compound	symmetry	case	method	remark	result
RbLiCrO₄	P6₃	F(O) (5-fold site), substitution level 1/24	r2SCAN+rVV10	-	substitution energy -0.49 eV
W₂GaSi₃	P4mm	V(W)× (next to 4 Ga and 6 Si), 24-atom supercell, elemental reference states	revTPSS	doubtful: it includes the strain energy of another functional's geometry	formation energy 3.33 eV
InGa₅AlAs₇	R3m	Fᵢ×, 42-atom supercell, elemental reference states	r2SCAN meta-GGA	-	formation energy -2.79 eV
MgHfTi₂O₇	C2	Liᵢ×, cell size N_atoms = 33	HSE06 hybrid DFT	-	largest shift of a host atom 1.202 Å
YPdAs	P31m	V(Y)×, 27-atom supercell, elemental reference states	mBEEF	doubtful: it includes the strain energy of another functional's geometry	formation energy 3.72 eV
CsCaInBr₆	P312	(11-20) facet, 10.8 Å slab	GGA-PBEsol	-	ionization energy 6.63 eV
SrCaSb₂O₂Se₃	Cm	-	r2SCAN meta-GGA	-	volume 23.1 Å³ per atom
CsMnF₄	P4/n	Zn(Mn), substitution level 1/4	DFT-LDA	-	net spin moment of the cell 11 μB; largest spin moment on one atom 3.688 μB
Au₅In₆Sb₄	P1	In(Au)× (site 4 of 5), cell size N_atoms = 30	r2SCAN meta-GGA	-	mean outward shift of the defect site's first shell of neighbours 0.116 Å; largest shift of a host atom 0.449 Å
Ga6Al2N5As3	P1	neutral Ga-on-Al antisite (next to 4 N), 32-atom cell	r2SCAN+SOC	-	density of states within about 0.4 eV of the Fermi level 0.043 states/eV per atom
Ag₅F₃Br₂	C2/m	-	SevenNet-l3i5 (machine-learned potential)	doubtful: it relaxed to a cell whose proportions differ from the given one's by over 8%	shear modulus (Hill average) 4.94 GPa; Young's modulus (Hill average) 14.31 GPa; Poisson's ratio (Hill average) 0.449; longitudinal speed of sound in a polycrystal 2.859 km/s; transverse speed of sound in a polycrystal 0.870 km/s; elastic Debye temperature 110.2 K
MgCuO₂	Cmme	Ag(Cu), substitution level 1/8	BEEF-vdW	-	density of states within about 0.4 eV of the Fermi level 0.285 states/eV per atom